First-principles data

We ran HSE on MgLa2O4 (Cmce, No. 64) (on the lattice of MgIn2O4) and found that its calculated smallest direct gap is 4.465 eV and its hole mass (harmonic mean over directions) is 1.353 m_e.

When La2SbTe (Cmme, No. 67) is calculated with GGA-PBEsol (remark: without LO-TO splitting), the top optical phonon is 152 cm⁻¹.